Computed values

| crystal | symmetry | functional | result |
|---|---|---|---|
| cubic VTi₃C₄ | Pm3̄m | r2SCAN meta-GGA | mass per unit volume 5.123 g/cm^3; average distance from each atom to its closest neighbor 2.142 angstrom; length of lattice vector a 4.284 angstrom; Ti–neighbour distance averaged over the 6 closest atoms 2.142 angstrom; V–neighbour distance averaged over the 6 closest atoms 2.142 angstrom |
| TlIn3H4Te4 | P1 | r²SCAN+D3(BJ) | mass per unit volume 5.051 g/cm^3; average distance from each atom to its closest neighbor 2.120 angstrom; length of lattice vector a 4.352 angstrom; b-axis lattice constant 7.541 angstrom; length of lattice vector c 11.46 angstrom; average Te-site bond length (first coordination sphere) 2.891 angstrom |
| tetragonal PdRhTa₂ | P4/mmm | DFT (PBEsol) | mass per unit volume 15.22 g/cm^3; average distance from each atom to its closest neighbor 2.771 angstrom; length of lattice vector a 2.807 angstrom; length of lattice vector c 7.912 angstrom; average Pd-site bond length (12 nearest neighbors) 2.832 angstrom |
| cubic InAgIrZr | F4̄3m | r2SCAN meta-GGA | mass per unit volume 11.57 g/cm^3; average distance from each atom to its closest neighbor 2.868 angstrom; length of lattice vector a 6.623 angstrom; average Ag-site bond length (8 nearest neighbors) 2.868 angstrom |
| orthorhombic Ta₂HfCN₂ | Immm | r2SCAN meta-GGA | mass per unit volume 14.35 g/cm^3; average distance from each atom to its closest neighbor 2.192 angstrom; length of lattice vector a 3.172 angstrom; b-axis lattice constant 4.468 angstrom; length of lattice vector c 9.476 angstrom; average Ta-site bond length (6 nearest neighbors) 2.228 angstrom |
| tetragonal SrSe₃ | P4̄2₁m | HSE06 hybrid DFT | mass per unit volume 5.149 g/cm^3; average distance from each atom to its closest neighbor 2.593 angstrom; length of lattice vector a 7.180 angstrom; length of lattice vector c 4.060 angstrom; average Se-site bond length (first coordination sphere) 2.369 angstrom |
| rhombohedral Ga₅As₂Sb₃ | R3̄m | DFT (PBEsol) | mass per unit volume 6.726 g/cm^3; average distance from each atom to its closest neighbor 2.719 angstrom; length of lattice vector a 3.856 angstrom; length of lattice vector c 49.67 angstrom; average Ga-site bond length (6 nearest neighbors) 2.779 angstrom |
| orthorhombic Ta₂LiCsO₆ | Pmm2 | DFT (PBEsol) | mass per unit volume 7.494 g/cm^3; average distance from each atom to its closest neighbor 2.026 angstrom; length of lattice vector a 4.009 angstrom; b-axis lattice constant 7.983 angstrom; average Cs-site bond length (12 nearest neighbors) 2.919 angstrom |
| tetragonal NiHfSc | P4/nmm | r2SCAN meta-GGA | mass per unit volume 7.970 g/cm^3; average distance from each atom to its closest neighbor 2.494 angstrom; length of lattice vector a 4.377 angstrom; length of lattice vector c 6.136 angstrom; average Sc-site bond length (first coordination sphere) 2.465 angstrom |
| hexagonal CuHfGe | P6₃/mmc | r2SCAN meta-GGA | mass per unit volume 10.97 g/cm^3; average distance from each atom to its closest neighbor 2.530 angstrom; length of lattice vector a 4.082 angstrom; length of lattice vector c 6.597 angstrom; average Ge-site bond length (10 nearest neighbors) 2.763 angstrom |
| tetragonal Rh₂PtNi₅ | I4/mmm | r2SCAN meta-GGA | mass per unit volume 11.78 g/cm^3; average distance from each atom to its closest neighbor 2.572 angstrom; length of lattice vector a 5.236 angstrom; length of lattice vector c 7.143 angstrom; Ni–neighbour distance averaged over the 12 closest atoms 2.587 angstrom; Pt–neighbour distance averaged over the 12 closest atoms 2.587 angstrom |
| BeZnCd2S4 | P-42m | r2SCAN meta-GGA | mass per unit volume 4.274 g/cm^3; average distance from each atom to its closest neighbor 2.273 angstrom; length of lattice vector a 5.430 angstrom; length of lattice vector c 5.633 angstrom; Cd–neighbour distance averaged over the 4 closest atoms 2.521 angstrom; Zn–neighbour distance averaged over the 4 closest atoms 2.358 angstrom |
| orthorhombic Ni₂V₃Nb | Fmm2 | r2SCAN meta-GGA | mass per unit volume 7.527 g/cm^3; average distance from each atom to its closest neighbor 2.442 angstrom; length of lattice vector a 4.667 angstrom; b-axis lattice constant 8.368 angstrom; length of lattice vector c 8.205 angstrom; average V-site bond length (15 nearest neighbors) 2.838 angstrom |
| rhombohedral ScZnS₂ | R3̄m | r2SCAN meta-GGA | mass per unit volume 4.130 g/cm^3; average distance from each atom to its closest neighbor 2.595 angstrom; length of lattice vector a 3.583 angstrom; length of lattice vector c 18.93 angstrom; average Zn-site bond length (6 nearest neighbors) 2.589 angstrom |
| Ge2STeSe2 | Cm | r²SCAN+D3(BJ) | mass per unit volume 4.179 g/cm^3; average distance from each atom to its closest neighbor 2.344 angstrom; length of lattice vector a 11.15 angstrom; b-axis lattice constant 6.156 angstrom; length of lattice vector c 6.352 angstrom; β (conventional cell) 122.5 deg |
| tetragonal BiCs₂OF₅ | I4mm | r2SCAN meta-GGA | mass per unit volume 4.786 g/cm^3; average distance from each atom to its closest neighbor 2.289 angstrom; average Bi-site bond length (6 nearest neighbors) 2.045 angstrom |
| monoclinic Al₄Se₃STe₂ | C2 | HSE06 hybrid DFT | mass per unit volume 4.045 g/cm^3; average distance from each atom to its closest neighbor 2.431 angstrom; length of lattice vector a 6.423 angstrom; b-axis lattice constant 13.25 angstrom; length of lattice vector c 6.545 angstrom; β (conventional cell) 111.3 deg |
| monoclinic TiZr₃Ta₄Si₄ | C2/m | r2SCAN meta-GGA | mass per unit volume 9.389 g/cm^3; average distance from each atom to its closest neighbor 2.611 angstrom; length of lattice vector a 5.296 angstrom; b-axis lattice constant 14.63 angstrom; length of lattice vector c 5.289 angstrom; β (conventional cell) 91.87 deg |
| trigonal ZrTi₃C₂As₂ | P3m1 | r2SCAN meta-GGA | mass per unit volume 6.024 g/cm^3; average distance from each atom to its closest neighbor 2.316 angstrom; length of lattice vector a 3.287 angstrom; length of lattice vector c 12.04 angstrom; average Zr-site bond length (3 nearest neighbors) 2.304 angstrom |
| tetragonal InAuMg₄ | I422 | r2SCAN meta-GGA | mass per unit volume 5.219 g/cm^3; average distance from each atom to its closest neighbor 2.874 angstrom; length of lattice vector a 6.821 angstrom; length of lattice vector c 5.594 angstrom; average In-site bond length (10 nearest neighbors) 2.889 angstrom |
| cubic NbGaF₆ | Fm3̄m | HSE06 hybrid DFT | mass per unit volume 2.436 g/cm^3; average distance from each atom to its closest neighbor 1.992 angstrom; length of lattice vector a 9.103 angstrom; average Ga-site bond length (6 nearest neighbors) 2.654 angstrom |
| triclinic Ag₂B₂SeS₃ | P1 | r2SCAN meta-GGA | mass per unit volume 4.214 g/cm^3; average distance from each atom to its closest neighbor 2.066 angstrom; length of lattice vector a 5.276 angstrom; b-axis lattice constant 5.918 angstrom; length of lattice vector c 6.008 angstrom; S–neighbour distance averaged over the 2 closest atoms 1.922 angstrom |
| cubic PtMo₂Ti | F4̄3m | r2SCAN meta-GGA | mass per unit volume 11.63 g/cm^3; average distance from each atom to its closest neighbor 2.722 angstrom; length of lattice vector a 6.285 angstrom; average Pt-site bond length (8 nearest neighbors) 2.722 angstrom |
| tetragonal SnAuMg₄ | I422 | r2SCAN meta-GGA | mass per unit volume 5.200 g/cm^3; average distance from each atom to its closest neighbor 2.898 angstrom; length of lattice vector a 6.780 angstrom; length of lattice vector c 5.737 angstrom; average Sn-site bond length (10 nearest neighbors) 2.904 angstrom |